First-principles data

| formula | symmetry | case | theory | theoretical minimum direct band gap [eV] |
|---|---|---|---|---|
| GeSiO4 | I-4, #82 | - | HSE06 hybrid DFT | 6.817 |
| BaScO2F | P4/mmm | - | mTASK | 5.123 |
| ZnRbSb | P-6m2, #187 | - | HSE06 hybrid DFT | 1.214 |
| K4RbCsTe2H2 | I4/mmm, #139 | -3% uniaxial strain along [110] | DFT-LDA | 2.076 |
| TaGa2SbO8 | Cmmm, #65 | - | LC-ωPBE | 9.234 |
| Sb2Te3 | I4_1md, #109 | on the lattice of In2Te3 | HSE06 hybrid DFT | 0.664 |
| TaInO4 | C2/m, #12 | - | r2SCAN+rVV10 | 4.664 |
| cubic ZnO2 | - | -0.5% biaxial strain in the (110) plane | HSE06 hybrid DFT | 4.613 |